A nearest-neighbor Mn_Ga–N_i pair in wurtzite gallium(III) nitride (charge -1, spin 2, about Cs symmetry, nucleus: Ga with 4 N at 1.89 to 1.96 Å, 3.21 Å from the atom with the most spin, mean of 2 alike) was studied in r2SCAN on HSE06 geometries (remark: the isotropic part lacks core polarization; in a test radical the isotropic part was over 25% off the all-electron value), where its A_iso(⁶⁹Ga) equals 9.65 MHz and its ⁶⁹Ga anisotropic hyperfine parameter b (A∥ = a + 2b) equals 0.46 MHz.